Computed values

When GeSi4C5 (I-4m2) (+2.4% uniaxial strain along [110]) is calculated with LDA, the volume per atom is 10.5 Å³ per atom.

When ordered MoS$_{0.5}$Se$_{1.5}$ (P$\bar{6}$m2, No. 187) (-1% biaxial strain in the (0001) plane) is calculated with PBEsol, the computed electronic band gap is 0.46 eV.